| Crystal | Space group | System | Functional | Remark | Lowest stable charge state q [e] |
|---|---|---|---|---|---|
| hafnium zirconate (HfZrO$_4$) | #4 | gadolinium-on-hafnium substitution ($\mathrm{Gd_{Hf}}$), ordered alloy | r2SCAN with HSE06 band edges | this method missed its lab check | -1 |
| InAl3As4 | P-43m | Au on In's site, an ordered alloy | r2SCAN with HSE06 band edges | - | -2 |
| Zn$_4$SeS$_3$ | #215 | gadolinium-on-zinc substitution ($\mathrm{Gd_{Zn}}$), ordered alloy | r2SCAN with HSE06 band edges | a charge may not be stable; a further charge may be stable; this method missed its lab check | -1 |
| Ga3AlP4 | P-43m | interstitial W, an ordered alloy | DD-RSH-CAM | a lower state may be missing; this method missed its lab check | 0.00 |
| 2H-molybdenum(IV) telluride | - | lead-on-molybdenum substitution ($\mathrm{Pb_{Mo}}$) | HSE06 | a charge may not be stable | -2 |
| GaAl$_3$P$_4$ | #215 | niobium-on-gallium substitution ($\mathrm{Nb_{Ga}}$), ordered alloy | HSE06 | - | 0.00 |
| 3R-moly disulfide | - | magnesium-on-molybdenum substitution ($\mathrm{Mg_{Mo}}$) | HSE06 | a lower state may be missing | -2 |
| alpha-Ga2O3 | R-3c | interstitial Pd | DD-RSH-CAM | a further charge may be stable; a lower state may be missing; this method missed its lab check | 0.00 |
| rhombohedral lanthanum aluminium oxide | #167 | rhodium-on-aluminum substitution ($\mathrm{Rh_{Al}}$) | DD-RSH-CAM | a charge may not be stable | -2 |
| dizinc stannate (Zn$_2$SnO$_4$) | #91 | rhenium-on-zinc substitution ($\mathrm{Re_{Zn}}$), at the 4a Wyckoff position with 6 O nearest neighbours, average distance 2.13 Å | DD-RSH-CAM | a further charge may be stable | 0.00 |
| InAlP2 | P-4m2 | Zr on In's site | HSE06 | a lower state may be missing; a charge may not be stable; a further charge may be stable; this method missed its lab check | -1 |
| zirconium(IV) oxide (ZrO$_2$) | #29 | silicon in an interstitial position ($\mathrm{Si_{i}}$) | DD-RSH-CAM | a lower state may be missing; the guest may have taken a host atom's site; this method missed its lab check | -4 |